First-principles data

Compound, System, Functional, Remark, log10 of the forward rate constant in s⁻¹ at 200 °C, log10 of the forward rate constant in s⁻¹ at 300 °C, log10 of the forward rate constant in s⁻¹ at 400 °C
IrCl3* scission to IrCl2* + Cl* on Si-terminated IrSi (011) (axis convention b < a < c) precovered by 8.3 I nm⁻², 1.57 nm² cell, harmonic transition-state theory on rev-vdW-DF2, "this method missed its lab check on clean surfaces' barriers; the layer rearranges into a higher form than its reference, and a lower one may exist; it may split as it lands; only an estimate, as no saddle converged; may be too fast, as any rise to the separated fragments isn't counted", 10.3, 10.7, 10.9